Formula & Space group & Case & Theory & Remark & Result \\
\hline
amorphous InGaZnO4 & - & O atom (of a hydroxyl; neighbours Ga at 1.95 Å (which has 4 O), In at 2.31 Å (5 O), In at 2.37 Å (5 O); H at 0.983 Å; 0.98 Å from the defect) at interstitial H (charge +1; as a hydroxyl; nearest metals Ga at 2.4 Å, Ga at 2.6 Å, In at 2.7 Å, In at 2.8 Å and In at 2.8 Å) & r²SCAN & such values missed their lab check; a learned potential made the glass & oxygen-17 quadrupolar coupling C_Q -4.62 MHz; electric field gradient asymmetry parameter 0.78 \\
a-SiO$_{2}$ (4.1 OH/nm²) & - & reaction O-[C4H12NSi]* + MoCp2H2 → O-MoH(C5H5)2* + [C4H12NSi]H (MoCp2H2 = bis(cyclopentadienyl)dihydridomolybdenum) at a full inhibitor layer of bis(dimethylamino)dimethylsilane (bound by SiMe2(NMe2)2 + H* → SiC4H12N* + C2H7N; 2.1 per nm²), less one molecule per cell,, 1.45 nm² cell & r2SCAN+rVV10 & not checked against measurements; one patch of a glass that a learned potential made; the reference layer relaxed to a lower form; the slab has a lower form & reaction energy from the separated reactants to the adsorbed products 0.79 eV; ΔE$_{rxn}$ (separated reactants → separated products) 1.41 eV \\
MoO$_{2}$Br$_{2}$(ads) → MoO$_{2}$Br(ads) + Br(ads) on Mo(110) at a H precoverage of 5.3 nm⁻² & - & 1.12 nm² cell & harmonic transition-state theory on optB88-vdW//rev-vdW-DF2 & the same calculation in rev-vdW-DF2 missed its lab check on clean surfaces' barriers; may be too fast, as any rise to the separated fragments isn't counted & log10 of the probability of reaction per impinging gas molecule at 300 °C, provided the layer does not block it 0.0 \\
Ru(0001), with a quarter layer of O in hcp hollows (2×2) & - & Cl atom (bonded to 2 Ru of the surface) of reacted MoO2Cl2 (split into ClMoO2 (on O and Ru) and Cl (on Ru)), coverage 0.99 per nm² & r2SCAN ΔSCF on r2SCAN+rVV10 geometries & its lab check passed, but had no case like this; other products may be lower & Cl 2p3/2 core-electron binding energy (CEBE) from E$_{F}$ on a scale anchored to one measured line 198.25 eV \\
monoclinic HfO$_{2}$ & P2$_{1}$/c & native hafnium interstitial (Hf$_\text{i}$), net spin 0 μB at charge 0 and 1 μB at charge -1 & HISS & a lower electronic state was found; such values missed their lab check & E$_{opt}$ (vertical), electron photoionization to the conduction band from charge -1 1.41 eV \\
diamond cubic Si & Fd-3m & Rh on Si's site, charge -1, atom: Si with 3 Si at 2.29 to 2.36 Å and 1 Rh at 2.31 Å, 2.3 Å from the defect & r2SCAN ΔSCF & such values missed their lab check; one k-point can split like atoms by about 0.3 eV; the frozen core may make Si's shifts 10 to 20% too large & ΔE$_{B}$(Si 2p) relative to the perfect crystal -1.03 eV; initial-state Si 2p binding-energy shift with respect to the pristine crystal -0.93 eV; screening contribution to the Si 2p binding-energy shift with respect to the pristine crystal -0.10 eV \\